Simulation summary

Compound, Space group, Theory, Remark, Result, experimental value
LiY₂AlO, P4/mmm, r2SCAN, -, total magnetic moment per atom 0.0 μ_B/atom, -
SrAs2O6, P-31m, r2SCAN+rVV10, -, total magnetic moment per atom 0.0 μ_B/atom, -
Mg₄Au₂In₅(101̄) slab, P2/m, r2SCAN, -, surface energy 0.6 J/m^2, -
NaSrInWO₆, F4̄3m, HSE06, -, heat of formation -2.2 eV per atom, -
Cd₂SnSiP₄, I4̄, r2SCANh, -, total (electronic + ionic) dielectric constant 12, -
KPt₂Se₃, R3̄m, perturbation theory (r2SCAN), -, clamped-ion permittivity ε_∞ used for AMSET transport calculations 9.1, -
InGaAl2O6, C2/c, "full matrix elements in PBEsol, on HSE06's bands", not converged, full-matrix-element hole mobility 3 cm²/Vs, -
Al2O3, Pna21, DD-RSH-CAM, -, offset of the lowest direct gap above the band gap calculated with DD-RSH-CAM 0.00 eV, -
CuBe₂GaSe₄, I4̄, "r2SCAN with independent particles and HSE06's gap, where absorption reaches 1 per μm", -, photon energy at which the absorption coefficient reaches 1 μm⁻¹ 2.54 eV, -
Ba₄BiS₂, Cmcm, r2SCAN, -, shear modulus 17 GPa; Young's modulus of elasticity 43 GPa, -
Ba₂S₃, I4₁md, r2SCAN+rVV10, -, ρ_calc 4.33 g/cm³; decomposition energy (negative if stable) 39 meV/atom; E_coh 4.69 eV per atom, "density 4.13 g/cm³ (single crystal, X-ray density, X-ray diffraction)"
Sc7As3Te6, C2/m, r2SCAN+rVV10, -, ρ_calc 5.23 g/cm³; decomposition energy (negative if stable) 16 meV/atom; E_coh 4.85 eV per atom; electronic DOS g(E_F) 0.11 per eV per atom, -